At the PBEsol level, the Na-Pt-Au compound Na4PtAu (I422, #97) shows a volume of 24 Å³/atom.